DFT results

## orthorhombic-phase Hf0.5Zr0.5O2 layer contacted on both sides by W(001), with oxygen added at 6.0 atoms nm⁻², W atom (bonded to 1 O at 2.29 Å and 11 W at 2.72 to 3.32 Å; 2.9 Å from the defect's centre; 1.4 Å into the electrode from the electrode's outer plane that the polarization points towards) at a W vacancy (in the electrode's outer plane that the polarization points towards) in a stack
PBEsol ΔSCF on r2SCAN geometries results
remark: atoms' shifts narrowly missed their lab check; one small model of the interface; the stack has a lower, rebuilt form; includes a wider rearrangement of the stack; atoms move off their sites
core-level W 4f7/2 binding energy (from the Fermi level, calibrated to one measured line): 31.26 eV
core-level W 4f binding-energy shift (relative to the mean line inside the electrode without the defect): 0.21 eV
initial-state part of the W 4f shift (relative to the mean line inside the electrode without the defect): 0.28 eV
final-state (screening) part of the W 4f shift (relative to the mean line inside the electrode without the defect): -0.07 eV

## uncovered (110) face of tungsten, surface W atom (bonded to 10 W, and to Al of the adsorbate; level with the adsorbate-free surface's top heavy atom) beside intact adsorbed AlMe2(OiPr), adsorbed at a surface density of 0.88 × 10¹⁴ per cm²
r2SCAN ΔSCF on r2SCAN+rVV10 geometries results
remark: its lab check passed, but had no case like this; at best metastable, as a reacted form is lower
core-level W 4f7/2 binding energy (from the Fermi level, calibrated to one measured line): 31.01 eV
core-level W 4f7/2 binding-energy shift (relative to the substrate's own line): -0.38 eV
initial-state part of the W 4f7/2 shift (relative to the substrate's own line): -0.25 eV
final-state (screening) part of the W 4f7/2 shift (relative to the substrate's own line): -0.13 eV

## O(2×2)/Ru(0001) surface with hcp-site O at 1/4 ML coverage, W atom (bonded to O and 4 Cl, and to O of the surface) of intact adsorbed WOCl4, adsorbed at a surface density of 0.99 × 10¹⁴ per cm²
RPBE ΔSCF on r2SCAN+rVV10 geometries results
remark: its lab check passed, but had no case like this; its calibration, in a metal, may not carry over; at best metastable, as a reacted form is lower; less sure for a transition metal in a compound
core-level W 4f7/2 binding energy (from the Fermi level, calibrated to one measured line): 33.17 eV